Computed values

Compound; Symmetry; System; Method; Remark; Result
Ca-Ge codoped zincblende GaN with 25% and 25% of the cations replaced, respectively; -; 0 GPa, Ga24Ca12Ge12N48 quasirandom supercell, single configuration; r²SCAN; the same calculation in HSE06 missed its lab check; calculated band gap (counting any defect levels) 0.90 eV
Mo; Im-3m; cleavage along a (100) plane decorated with H interstitials, 5.03 H atoms/nm² (1 per 2 primitive surface cells), charge-neutral supercell, cleaved between atomic layers 1.58 Å apart; RPBE on rescaled r²SCAN geometries; "not checked against measurements; may be of another magnetic state"; relaxed work of separation (both faces together) 4.87 J/m²
Se-doped GaSb (F-43m, 2.7×10²⁰ cm⁻³, 1.56% of Sb sites substituted); -; non-SOC calculation, ordered array of charge-neutral dopants, undoped r2SCAN+rVV10 cell parameters; TASK on r²SCAN geometries; "the same calculation in HSE06 missed its lab check; the sampled k-points may miss some valleys"; "rise of the absorption edge (undoped host with as many electrons in jellium) 0.459 eV; optical effective mass (undoped host with as many electrons in jellium) 0.159 m_e; unscreened plasma energy (undoped host with as many electrons in jellium) 1.54 eV"
hydroxylated (-111)-oriented monoclinic HfO2 surface with 2.3 × 10¹⁴ terminal and 2.3 × 10¹⁴ bridging OH per cm²; -; band of the Hf-F stretch of F bonded to Hf and Mo (3 modes per cell) at the reacting site after the step O-H* + MoF6 → O-MoF5* + HF, 1.3 nm² supercell; r²SCAN+rVV10; "such values missed their lab check in r2SCAN+rVV10; other bonds also changed, which the equation doesn't show; the product may have lower forms; less sure, as it couples to atoms that were held"; "harmonic wavenumber (intensity-weighted mean) 476 cm-1; harmonic wavenumber with D in place of H 476 cm-1"
zinc-blende InP; F-43m; Be on In's site next to Se on P's site, charge 0, C3v symmetry, local vibrational mode: the 2nd highest of 4; RPBE at r²SCAN's lattice; may lie within the host's longitudinal optical band; harmonic wavenumber (64-site cell, one k-point) 381 cm-1
initial complex of InH(CH3)2 with AlH3 on the gas-phase ligand-exchange pathway to InH2(CH3) + AlH2(CH3); -; 2S+1 = 1; ωB97X-D3(BJ); -; "Al-C distance (bond that the reaction forms) 4.05 Å; Al-C Mayer bond order (bond that the reaction forms) 0.00"
rutile TiO2; -; Tc(Ti), M_tot = 2 μ_B at q = +1, M_tot = 3 μ_B at q = 0; HISS; "depends on the cell's size; such values missed their lab check"; "vertical emission energy if radiative (electron capture at charge +1) 1.43 eV; vertical photoionization energy (electron release from charge 0) 3.52 eV"
HfZrO4; Pc; Sb(Hf), M_tot = 0 μ_B at q = +1, M_tot = 1 μ_B at q = 0; r²SCAN + one-dimensional multiphonon theory with HSE06 coupling; "one charge is never the lowest (negative U); from an extrapolated curve; other routes probably dominate; such values missed their lab check badly, and real capture can be far faster"; direct multiphonon capture cross-section at 300 K (electron capture at charge +1) 1.2e-14 cm²
c-Si; -; Pt(Si)-Se(Si) pair, M_tot = 1 μ_B at q = +1, M_tot = 2 μ_B at q = 0; HISS; "the spin is unsure; such values missed their lab check"; "emission width at 0 K (electron capture at charge +1) 0.12 eV; emission width at 0 K (hole capture at charge 0) 0.14 eV"
Zn_Al defect near the interface between amorphous Al2O3 and the amorphous InGaZnO4 beneath it; -; a-Al2O3 side, 0.4 Å from interface 2, site with 4 O nearest neighbors; HSE06; one site in one model; "net spin moment (charge state 0) 1 μB; length of the Zn atom's shortest bond, to O (charge state 0) 1.860 Å; intrinsic atomic orbital (IAO) charge of the Zn atom (charge state 0) 1.54 e; largest Hirshfeld spin of one atom, on O (charge state 0) 0.50 μB"
Os2Al3; I4/mmm; -; r²SCAN; -; bulk density of states at the Fermi level 0.296 states/(eV atom)
GaN(0001), with NH2 on three in four of the top Ga atoms and NH3 on the rest; -; etch step *Ga + *NH2 + HF(g) + HF(g) → *Ga-F + HF(g) + NH3(g) (HF turning NH2 into NH3, with a second HF as the proton's relay), 1.05 nm² cell; HSE06-D3(BJ)//r²SCAN+rVV10; "not checked against measurements; includes a rearrangement after desorption; the polar slab has an unscreened field"; desorption energy of both gaseous products -0.70 eV